Calculated properties

Calculations on the reaction GeH3Cl(g) → GeH3* + Cl* (dissociative adsorption; the two halves go to facing atoms of two dimer rows) at whichever two nearby dimer atoms give the lowest path (bare Ge and bare Ge) on bare germanium (001) wafer surface, 2×1 reconstructed (slab model with a 2.56 nm² lateral cell) with r2SCAN+rVV10 (remark: not checked against measurements) yield a binding energy before reaction (negative if bound) of -0.56 eV, a reaction energy ΔE, separated reactants → product of -1.57 eV and an E(product, best site found) − E(separated reactants) of -1.90 eV. Calculations on the etch step (*O)3SiF + HF(g) → (*O)2SiF2 + *OH (HF breaking the Si-O back bond) on amorphous SiO2 with 4.1 OH per nm² (at a site where one Si atom starts bonded to F at 1.58, O at 1.60, O at 1.61, O at 1.63 Å, 1.45 nm² cell) with ωB97M-V//r2SCAN+rVV10 with a CCSD(T) cluster correction (remark: not checked against measurements; one patch of a glass that a learned potential made; one site of one small amorphous model; the reference surface relaxed to a lower form; the surface is metastable, as it has a lower form) yield an initial-state adsorption energy E_ads (negative values indicate binding) of -0.50 eV. With rev-vdW-DF2//r2SCAN+rVV10, we obtain for the etch step (*Si)2(*SiH)Si(OH) + H2O2(g) → (*Si)(*SiH)Si(OH)2 + *Si(OH) (H2O2 breaking the Si-Si back bond) on Si(100)-(2×1), with one H on each dimer atom (1.18 nm² cell) (remark: not checked against measurements) a binding energy of the reactant to the surface (negative if bound) of -0.46 eV and a ΔE (separated reactants → product) of -4.07 eV. Calculations on the ligand transfer F* + SOCl2 → Cl* + SOFCl, which hands Cl to a top Si atom (originally bonded to 3 N and 1 F) on β-phase Si3N4(0001) with surface densities of 6.0 nm⁻² for fluorine and 6.0 nm⁻² for NH (periodic surface cell, 1.50 nm² in area) with ωB97M-V//r2SCAN+rVV10 (remark: not checked against measurements) yield an initial-state adsorption energy E_ads (negative values indicate binding) of -0.51 eV, a reaction energy ΔE = E(separated products) − E(separated reactants) of 0.45 eV, an E(adsorbed products) − E(separated reactants) of 0.14 eV and a desorption energy of the gaseous reaction product of 0.31 eV.